DFT results

- Ge2N2O (space group #36): vdW-DF-C09 reciprocal of the direction-averaged inverse hole effective mass 1.473 m₀